First-principles data

MgScAlTe4 (I-4), +1% uniaxial strain along [110] | r2SCAN | effective mass of electrons: 0.58 mₑ
Ru2V2Ti2ZrHf (P-4m2) | PBEsol (remark: not the ground state) | near-Fermi-level density of states (DOS, window half-width ≈ 0.2 eV): 1.202 states/eV per atom | near-EF spin polarization: -33.27 % | VRH shear modulus G: 64.31 GPa | isotropic Young's modulus in the Voigt–Reuss–Hill (VRH) scheme: 168.8 GPa | elastic tensor component C11: 233.2 GPa | elastic tensor component C12: 118.0 GPa
Nb3Si5C8 (P3m1) | HSE06 (remark: doubtful: it includes the strain energy of another functional's geometry) | formation energy per atom: 0.03 eV atom⁻¹
VRhAu (I4mm) | N12 | near-Fermi-level density of states (DOS, window half-width ≈ 0.2 eV): 0.957 states/eV per atom | mean Fermi speed: 2.172 10⁵ m/s